crystal	system	theory	remark	result
OSG (SiCOH) with two methyl groups per three Si atoms (modeled as Si27C18O45H54)	reaction Si-O + H2 → Si-H + H-O of one molecule with one Si-O bond, scission of a representative 1.64 Å bond, with 3 O and 1 C around the attacked silicon and 2 Si subtending 134° at the leaving oxygen	r²SCAN on r²SCAN+rVV10 geometries	the same calculation in r2SCAN+rVV10 missed its lab check on reaction energies; the glass is a bond-switching model	reaction energy (from the free gas and the empty glass, negative if favourable) 1.27 eV
Ru(0001) (clean surface)	reaction RuO4 → RuO4* (between the inhibitors) at a full inhibitor layer of ethanethiol (bound by EtSH → C2H5S* + ½ H2; 6.3 per nm²), cell footprint 1.57 nm²	r²SCAN+rVV10	not checked against measurements; the inhibitors move aside, over an unknown barrier	reaction energy (from the separated reactants to the adsorbed products) -2.57 eV
the reaction BH2N(C(CH3)(NCH3))(CH3)* → BHN(C(CH3)(NCH3))(CH3)* + H* on Ni(111)	-	RPBE//rev-vdW-DF2	not checked against measurements	reaction energy (each species adsorbed separately) -0.39 eV
surface reaction SiH3I_ad → SiH3_ad + I_ad on Si-precovered, Si-terminated C54-TiSi2(111) (15.4 Si_ad nm⁻²)	1.36 nm² of surface per periodic cell	rev-vdW-DF2	not checked against measurements; the surface itself rearranges; the layer rearranges into a lower form than its reference; the layer is metastable	reaction energy (each species adsorbed separately) -1.58 eV
W(110) (clean surface)	reaction [C6H4N3]H* + HfCl4 → [C6H4N3]HfCl3* + HCl at a full inhibitor layer of benzotriazole (bound by benzotriazole → C6H5N3*; 2.0 per nm²), cell footprint 1.48 nm²	r²SCAN+rVV10	not checked against measurements	reaction energy (from the separated reactants to the adsorbed products) -0.30 eV; reaction energy (from the separated reactants to the separated products) 0.17 eV
amorphous HfO2 with 6.7 OH per nm²	reaction O-H* + Hf(NEtMe)4 → O-Hf(NEtMe)3* + HNEtMe (Hf(NEtMe)4 = tetrakis(ethylmethylamido)hafnium) at a full inhibitor layer of (dimethylamino)trimethylsilane (bound by SiMe3(NMe2) + H* → SiC3H9* + C2H7N; 2.5 per nm²), 1.19 nm² cell	rev-vdW-DF2//r²SCAN+rVV10	not checked against measurements; a surface atom is drawn up, over an unknown barrier; one patch of a glass that a learned potential made; other bonds change too	reaction energy (from the separated reactants to the separated products) 0.66 eV
the reaction BH2Cl* → BHCl* + H* on Mo(321)	-	rev-vdW-DF2	not checked against measurements	reaction energy (each species adsorbed separately) -0.29 eV
reaction cyclo[CCHCHCHCH]* → CHCHCHCHC* on Ru/Si-terminated CsCl-type RuSi(110)	-	RPBE//rev-vdW-DF2	not checked against measurements; the surface itself rearranges	reaction energy (each species adsorbed separately) 0.22 eV
x = 1.75 composition of a-SiOₓ modeled by Si40O70	reaction Si-O + NH3 → Si-NH2 + H-O of one molecule with one Si-O bond, breaking one 1.63 Å bond, chosen for its low saddle-point energy, between an attacked Si with 4 O ligands and a leaving O linking 2 Si at an angle of 140°	PBE0-D3(BJ) on r²SCAN+rVV10 geometries	the same calculation in r2SCAN+rVV10 missed its lab check on reaction energies; the glass is a bond-switching model	reaction energy (from the free gas and the empty glass, negative if favourable) -0.02 eV
reaction Rh(cyclo[CH2CHCHCHCHCH])(MeCp)* → Rh(MeCp)* + cyclo[CH2CHCHCHCHCH]* on Rh(111)	-	optB88-vdW//rev-vdW-DF2	this method puts whole depositions too far uphill	reaction energy (each species adsorbed separately) -0.45 eV
surface reaction CH3CH2CH2C_ads → CH3CH2CHC_ads + H_ads on single-crystal Ir(211)	-	optB88-vdW//rev-vdW-DF2	not checked against measurements	reaction energy (each species adsorbed separately) -0.25 eV
amorphous SiBCN with 8 at.% H (Si28B24N54C8H10 model)	reaction Si-N + NH3 → Si-NH2 + H-N of one molecule with one Si-N bond, attack at Si bearing 3 N and 1 C, one 1.67 Å bond chosen as representative, leaving N attached to 3 Si with its other bonds 124° and 140° from it	rev-vdW-DF2 on r²SCAN+rVV10 geometries	the same calculation in r2SCAN+rVV10 missed its lab check on reaction energies; the glass is a bond-switching model; other bonds change too; this glass's gap and easiest reactions may be those of defects; the attacked bond doesn't fully break	reaction energy (from the free gas and the empty glass, negative if favourable) 2.61 eV
bare TiN(100)	reaction Hf(OiPr)4 → C12H27HfO4* + H* (by C-H scission, with the H going to the surface's N; Hf(OiPr)4 = tetraisopropoxohafnium), 1.78 nm² cell	r²SCAN+rVV10	not checked against measurements	reaction energy (from the separated reactants to the adsorbed products) -3.00 eV
reaction Ta((CH3)3CN)(N(CH3)2)2(NH)* → Ta((CH3)3CN)(HN(CH3)2)(N(CH3)2)N* on N-terminated ε-TaN(10-11)	-	r²SCAN+rVV10//rev-vdW-DF2	this method puts whole depositions too far uphill	reaction energy (each species adsorbed separately) -0.08 eV
cyclo[CCHCHCHCH]_ads → cyclo[CCCHCHCH]_ads + H_ads at the Al/Ni-terminated NiAl(110) surface	-	RPBE//rev-vdW-DF2	not checked against measurements	reaction energy (each species adsorbed separately) 0.01 eV
Al(N(CH3)2)3F → Al(N(CH3)2)3 + F (all species adsorbed, RuAl(100), Al termination)	-	RPBE//rev-vdW-DF2	this method puts whole depositions too far uphill	reaction energy (each species adsorbed separately) -0.08 eV
reaction TiHCpCl2* → TiCpCl2* + H* on Al-terminated Al3Ti(110)	-	rev-vdW-DF2	this method puts whole depositions too far uphill	reaction energy (each species adsorbed separately) 0.12 eV
amorphous SiO2 with 4.1 OH per nm²	reaction O-H* + Ru(acac)2(CO)2 → O-Ru(acac)(CO)2* + Hacac (Ru(acac)2(CO)2 = bis(acetylacetonato)dicarbonylruthenium) at a full inhibitor layer of (dimethylamino)trimethylsilane (bound by SiMe3(NMe2) + H* → SiC3H9* + C2H7N; 2.8 per nm²), less one molecule per cell,, 1.45 nm² cell	HSE06-D3(BJ)//r²SCAN+rVV10	not checked against measurements; one patch of a glass that a learned potential made; the slab has a lower form	reaction energy (from the separated reactants to the adsorbed products) 0.03 eV; reaction energy (from the separated reactants to the separated products) 0.73 eV
surface step CHCHCO* + O* → CCHCO* + OH* on the (0001) face of cobalt	-	r²SCAN+rVV10//rev-vdW-DF2	not checked against measurements	reaction energy (each species adsorbed separately) 0.33 eV
surface step Si2H6* + Cl* → SiH3SiH2* + HCl* on the (111) face of copper	-	rev-vdW-DF2	not checked against measurements; an adsorbate has partly split	reaction energy (each species adsorbed separately) 0.99 eV
the reaction Al(iPr-amd)(C2H5)* → Al(iPr-amd)* + C2H5* on Al/Co-terminated CoAl(110)	iPr-amd: N,N'-diisopropylacetamidinate	RPBE//rev-vdW-DF2	this method puts whole depositions too far uphill	reaction energy (each species adsorbed separately) -0.67 eV
elementary step SiClN(C(CH3)(NCH3))(CH3)* → SiCl* + Me-amd* on NiSi(111) with mixed Ni/Si termination	Me-amd: N,N'-dimethylacetamidinate	rev-vdW-DF2	not checked against measurements	reaction energy (each species adsorbed separately) -0.79 eV
Si(111) terminated with one Cl per outermost Si atom	etch step (*Si)3SiCl + Cl2(g) → (*Si)2SiCl2 + *SiCl (Cl2 breaking the Si-Si back bond), simulation cell with a 1.15 nm² cross-section parallel to the surface	ωB97M-V//r²SCAN+rVV10	not checked against measurements; an adsorbed atom ends beneath the surface	reaction energy (from the separated reactants to the product, at the best site found) 0.36 eV
amorphous Si3N4 with surface densities of 4.3 NH2 and 4.3 NH per nm²	reaction N-[C3H7Cl2Si]* + MoCl5 → N-MoCl4* + [C3H7Cl2Si]Cl at a full inhibitor layer of trichloro(propyl)silane (bound by Si(nPr)Cl3 + H* → SiC3H7Cl2* + HCl; 2.6 per nm²), less one molecule per cell,, cell footprint 1.16 nm²	HSE06-D3(BJ)//r²SCAN+rVV10	not checked against measurements; its edge-sharing tetrahedra may be unusually reactive; one patch of a glass that a learned potential made; the slab has a lower form	reaction energy (from the separated reactants to the adsorbed products) -2.62 eV